HSE06 gives the Ir<sub>3</sub>Si<sub>5</sub> (0 1 0) surface (P2<sub>1</sub>/c, #14) (terminated by half a plane of Ir<sub>2</sub>Si<sub>2</sub>, with Si, 2 Ir, Si, Si, 2 Si, 2 Ir, Si, Si, Ir, 2 Si, 2 Si, Ir, Si, Si, 2 Ir, 2 Si, Si, Si, 2 Ir, Si, Ir<sub>2</sub>Si<sub>2</sub> and Si beneath, from the bulk band edges) an ionization potential of 4.95 eV.
HSE06 gives a (0 0 1)-oriented surface of BaAl<sub>2</sub>O<sub>4</sub> (barium aluminate) (P2<sub>1</sub>2<sub>1</sub>2<sub>1</sub>, #19) (Al<sub>2</sub>O<sub>3</sub>-terminated, with Al<sub>2</sub>O<sub>3</sub> beneath, from the bulk band edges) an ionization potential of 7.72 eV.
r2SCAN+rVV10 gives the (21-30) surface of wurtzite ZnTe (P63mc) (ending in ZnTe over ZnTe, from the bulk band edges) an ionization potential of 5.30 eV. In experiments on ZnTe (cubic), the ionisation energy is 5.76 eV (298 K, photoelectric threshold).
r2SCAN gives the orthorhombic distrontium silicide (1 0 0) surface (Pnma, #62) (Sr-terminated, with Sr beneath, from the bulk band edges) an ionization potential of 2.25 eV.
r2SCAN gives the Ca<sub>4</sub>GeN<sub>4</sub> (-1 1 3) surface (P-1, #2) (CaN-terminated, with Ca<sub>3</sub>GeN<sub>3</sub> beneath, from the bulk band edges) an ionization potential of 3.42 eV.
HSE06 predicts that the (001) surface of Gd2W4O15 (P-1) (ending in 2 O over 2 W, from the bulk band edges) has an ionization potential of 10.36 eV.
r2SCAN+rVV10 gives the (021) surface of Cu2SiTe3 (Cc) (ending in half a plane of Te over Cu, Te and Cu, from the bulk band edges) an ionization potential of 4.82 eV.
HSE06 predicts that the (001) surface of YAgHfS4 (Imma) (ending in Ag over 2 S, from the bulk band edges) has an ionization potential of 5.82 eV.